DFT results

We ran MS-PBEl on Ti2NiAl3 in P3m1 and found that its volume is 16 Å³ per atom. We ran LDA on NbNi5 in F-43m and found that its volume is 11 Å³ per atom. We ran PBEsol on CdHgSeTe in R3m (+2% (0001) biaxial strain) and found that its volume is 32 Å³ per atom. When Sr2RuAgN in P4/mmm is calculated with HSE06, the volume is 23 Å³ per atom.